First-principles data

With r2SCAN, we obtain for InGaS3 in #169 a volume of 23.9 Å³ per atom. Calculations on Cu4AlInS6 in #8 (-1% uniaxial strain along [001]) with HSE06 yield a volume of 19.2 Å³ per atom. Calculations on Y3O in #182 with optPBE-vdW yield a volume of 23.4 Å³ per atom. With HISS, we obtain for Ta2WMo6 in #12 (+2% uniaxial strain along [001]) a volume of 16.0 Å³ per atom.